amorphous SiO2 with 4.1 OH per nm², reaction O-H* + MoO2Cl2 → O-MoO2Cl* + HCl at a full inhibitor layer of ethanol (bound by EtOH + OH* → C2H5O* + H2O; 3.4 per nm²), 1.45 nm² cell, gas at 10 Pa
functional: transition-state theory on r²SCAN+rVV10
remark: not checked against measurements; one patch of a glass that a learned potential made; the slab has a lower form; with estimated vibrations
log10 of the attempt frequency for reaction from the adsorbed state in s⁻¹ at 400 °C: 11.6
lg(k/s⁻¹) for the reaction starting from the adsorbed state, 400 °C: 3.7

clean ruthenium (0001) surface, reaction [C2F3O2]* + Ru(EtCp)2 → EtCp* + [C2F3O2]Ru(EtCp)* (Ru(EtCp)2 = bis(ethylcyclopentadienyl)ruthenium) at a full inhibitor layer of CF3COOH (bound by CF3COOH → C2O2F3* + ½ H2; 6.3 per nm²), 1.57 nm² cell, gas at 10 Pa
functional: transition-state theory on r²SCAN+rVV10
remark: not checked against measurements; a structure isn't fully relaxed; a surface atom is drawn up, over an unknown barrier; from a constrained structure, not a true saddle; its electronic state is in doubt; with estimated vibrations
log10 of the attempt frequency for reaction from the adsorbed state in s⁻¹ at 250 °C: 12.8
lg(k/s⁻¹) for the reaction starting from the adsorbed state, 250 °C: -76.1

bare Cu(111), reaction [C4H9S]* + Hf(NO3)4 → NO3* + [C4H9S]Hf(NO3)3 at a full inhibitor layer of butanethiol (bound by BuSH → C4H9S* + ½ H2; 6.1 per nm²), less one molecule per cell,, 1.48 nm² cell, gas at 10 Pa
functional: transition-state theory on r²SCAN+rVV10
remark: not checked against measurements; from a constrained structure, not a true saddle; the adsorbed precursor is ionized, so this holds only at about one per cell; the products lie above the transition state; with estimated vibrations
log10 of the attempt frequency for reaction from the adsorbed state in s⁻¹ at 250 °C: 13.0
lg(k/s⁻¹) for the reaction starting from the adsorbed state, 250 °C: -4.5

amorphous WO3 with 4.1 OH per nm² (a model of tungsten's native oxide), reaction SiMe2(NMe2)2 → SiMe2(NMe2)* + NMe2* (SiMe2(NMe2)2 = bis(dimethylamino)dimethylsilane), 1.46 nm² cell, gas at 10 Pa
functional: transition-state theory on r²SCAN+rVV10
remark: this method missed its lab check on sticking probabilities; one patch of a glass that a learned potential made; with estimated vibrations
log10 of the attempt frequency for reaction from the adsorbed state in s⁻¹ at 250 °C: 13.5
lg(k/s⁻¹) for the reaction starting from the adsorbed state, 250 °C: 7.0

amorphous HfO₂ with 6.7 OH per 100 Å² of surface, reaction O-[C4H12NSi]* + HfCp2Cl2 → O-Hf(C5H5)2Cl* + [C4H12NSi]Cl (HfCp2Cl2 = dichlorobis(cyclopentadienyl)hafnium) at a full inhibitor layer of bis(dimethylamino)dimethylsilane (bound by SiMe2(NMe2)2 + H* → SiC4H12N* + C2H7N; 1.7 per nm²), less one molecule per cell,, 1.19 nm² cell, gas at 10 Pa
functional: transition-state theory on r²SCAN+rVV10
remark: not checked against measurements; an unconfirmed saddle; one patch of a glass that a learned potential made; with estimated vibrations
log10 of the attempt frequency for reaction from the adsorbed state in s⁻¹ at 250 °C: 13.4
lg(k/s⁻¹) for the reaction starting from the adsorbed state, 250 °C: -10.8

clean cobalt (0001) surface, reaction HfCl4 → HfCl3* + Cl* at a full inhibitor layer of acetylacetone (enol) (bound by Hacac → C5H7O2* + ½ H2; 2.7 per nm²), 1.47 nm² cell, gas at 10 Pa
functional: transition-state theory on r²SCAN+rVV10
remark: not checked against measurements; from a constrained structure, not a true saddle; the inhibitors move aside, over an unknown barrier; the top may be a constrained point on the way into the layer; with estimated vibrations
log10 of the attempt frequency for reaction from the adsorbed state in s⁻¹ at 250 °C: 12.1
lg(k/s⁻¹) for the reaction starting from the adsorbed state, 250 °C: 12.1

amorphous TiO₂ with 4.1 OH per 100 Å² of surface, reaction aniline → aniline* (which only swaps a proton with the surface), 1.46 nm² cell, gas at 10 Pa
functional: transition-state theory on r²SCAN+rVV10
remark: this method missed its lab check on sticking probabilities; one patch of a glass that a learned potential made; the saddle may be that of another motion; the step only swaps a proton, and leaves the molecule whole; with estimated vibrations
log10 of the attempt frequency for reaction from the adsorbed state in s⁻¹ at 250 °C: 12.9
lg(k/s⁻¹) for the reaction starting from the adsorbed state, 250 °C: 1.8

amorphous Si₃N₄ film surface with NH₂ and NH site densities of 4.3 and 4.3 nm⁻², respectively, reaction Mo(MeCp)(CO)2(NO) → Mo(MeCp)(CO)(NO)* + CO (Mo(MeCp)(CO)2(NO) = dicarbonyl(methylcyclopentadienyl)(nitrosyl)molybdenum) at a full inhibitor layer of acetylacetone (enol) (bound by Hacac + NH2* → C5H7O2* + NH3; 3.4 per nm²), less one molecule per cell,, 1.16 nm² cell, gas at 10 Pa
functional: transition-state theory on r²SCAN+rVV10
remark: not checked against measurements; an unconfirmed saddle; its edge-sharing tetrahedra may be unusually reactive; one patch of a glass that a learned potential made; the slab has a lower form; with estimated vibrations
log10 of the attempt frequency for reaction from the adsorbed state in s⁻¹ at 250 °C: 12.4
lg(k/s⁻¹) for the reaction starting from the adsorbed state, 250 °C: -11.3

clean (100)-oriented TiN surface, reaction Ru(dmbd)(CO)3 → Ru(CO)3* + dmbd* (Ru(dmbd)(CO)3 = tricarbonyl(2,3-dimethylbutadiene)ruthenium) at a full inhibitor layer of ethanol (bound by EtOH → C2H5O* + ½ H2; 6.7 per nm²), less one molecule per cell,, 1.78 nm² cell, gas at 10 Pa
functional: transition-state theory on r²SCAN+rVV10
remark: not checked against measurements; a structure isn't fully relaxed; from a constrained structure, not a true saddle; its electronic state is in doubt; with estimated vibrations
log10 of the attempt frequency for reaction from the adsorbed state in s⁻¹ at 250 °C: 11.1
lg(k/s⁻¹) for the reaction starting from the adsorbed state, 250 °C: -11.5

wurtzite CoO(0001) with 5.7 bridging OH per nm² (a model of cobalt's native oxide), reaction MoCl5 → MoCl4* + Cl* at a full inhibitor layer of acetic acid (bound by AcOH + OH* → C2H3O2* + H2O; 5.7 per nm²), 1.40 nm² cell, gas at 10 Pa
functional: transition-state theory on r²SCAN+rVV10
remark: not checked against measurements; a higher saddle may lie on the way; from a constrained structure, not a true saddle; its electronic state is in doubt; the adsorbed precursor is ionized, so this holds only at about one per cell; the constraint may raise the top; with estimated vibrations
log10 of the attempt frequency for reaction from the adsorbed state in s⁻¹ at 400 °C: 12.1
lg(k/s⁻¹) for the reaction starting from the adsorbed state, 400 °C: -5.9

clean tungsten (110) surface, reaction [C2H3O2]* + Hf(NEtMe)4 → NEtMe* + [C2H3O2]Hf(NEtMe)3* (Hf(NEtMe)4 = tetrakis(ethylmethylamido)hafnium) at a full inhibitor layer of acetic acid (bound by AcOH → C2H3O2* + ½ H2; 7.4 per nm²), less one molecule per cell,, 1.48 nm² cell, gas at 10 Pa
functional: transition-state theory on r²SCAN+rVV10
remark: not checked against measurements; from a constrained structure, not a true saddle; with estimated vibrations
log10 of the attempt frequency for reaction from the adsorbed state in s⁻¹ at 250 °C: 9.4
lg(k/s⁻¹) for the reaction starting from the adsorbed state, 250 °C: -29.0

amorphous Ta₂O₅ with 4.7 OH per 100 Å² of surface, reaction O-H* + MoO2Cl2 → O-MoOCl2(OH)*, 1.27 nm² cell, gas at 10 Pa
functional: transition-state theory on r²SCAN+rVV10
remark: this method missed its lab check on sticking probabilities; a lower path may exist; a proton moves first, over the path's highest saddle; includes a surface proton's move; one patch of a glass that a learned potential made; other bonds change too; the slab has a lower form
log10 of the attempt frequency for reaction from the adsorbed state in s⁻¹ at 250 °C: 12.9
lg(k/s⁻¹) for the reaction starting from the adsorbed state, 250 °C: 12.4

amorphous Al2O3 with 7.2 OH per nm², reaction InMe3 → InMe2* + Me* (InMe3 = trimethylindium), 1.11 nm² cell, gas at 10 Pa
functional: transition-state theory on r²SCAN+rVV10
remark: this method missed its lab check on sticking probabilities; includes a surface proton's move; one patch of a glass that a learned potential made; the slab has a lower form; with estimated vibrations
log10 of the attempt frequency for reaction from the adsorbed state in s⁻¹ at 250 °C: 12.0
lg(k/s⁻¹) for the reaction starting from the adsorbed state, 250 °C: 8.7

Cu native-oxide surrogate, Cu₂O(100) with 5.6 bridging OH per square nanometer, reaction Hacac → acac* + H* (by O-H scission; Hacac = acetylacetone (enol)), 1.43 nm² cell, gas at 10 Pa
functional: transition-state theory on r²SCAN+rVV10
remark: this method missed its lab check on sticking probabilities; with estimated vibrations
log10 of the attempt frequency for reaction from the adsorbed state in s⁻¹ at 250 °C: 13.1
lg(k/s⁻¹) for the reaction starting from the adsorbed state, 250 °C: 6.7

bare WC(0001), ending in W, reaction SiMe3(NMe2) → SiC4H12N* + CH3* (SiMe3(NMe2) = (dimethylamino)trimethylsilane), 0.88 nm² cell, gas at 10 Pa
functional: transition-state theory on r²SCAN+rVV10
remark: this method missed its lab check on sticking probabilities; a lower, reacted state exists; with estimated vibrations
log10 of the attempt frequency for reaction from the adsorbed state in s⁻¹ at 250 °C: 10.8
lg(k/s⁻¹) for the reaction starting from the adsorbed state, 250 °C: 5.6

clean molybdenum (110) surface, reaction MoCl5 → MoCl4* + Cl* at a full inhibitor layer of HCOOH (bound by HCOOH → CHO2* + ½ H2; 7.2 per nm²), less one molecule per cell,, 1.54 nm² cell, gas at 10 Pa
functional: transition-state theory on r²SCAN+rVV10
remark: not checked against measurements; from a constrained structure, not a true saddle; the inhibitors move aside, over an unknown barrier; with estimated vibrations
log10 of the attempt frequency for reaction from the adsorbed state in s⁻¹ at 400 °C: 13.2
lg(k/s⁻¹) for the reaction starting from the adsorbed state, 400 °C: 5.3